Calculated properties

transition-state theory on r2SCAN+rVV10 gives the reaction Mo(NtBu)2(NMe2)2 → Mo(NtBu)(NMe2)2* + NtBu* (Mo(NtBu)2(NMe2)2 = bis(tert-butylimido)bis(dimethylamido)molybdenum) at a full inhibitor layer of acetylacetone (enol) (bound by Hacac → C5H7O2* + ½ H2; 3.3 per nm²), less one molecule per cell, on pristine Mo(110) (1.54 nm² periodic slab, gas held at 10 Pa) (remark: not checked against measurements; from a constrained structure, not a true saddle; its electronic state is in doubt; with estimated vibrations) a log10 of the prefactor of the reaction from the adsorbed state in s⁻¹ (250 °C) of 9.5 and a log10 of the rate constant of the reaction from the adsorbed state in s⁻¹ (250 °C) of -33.5.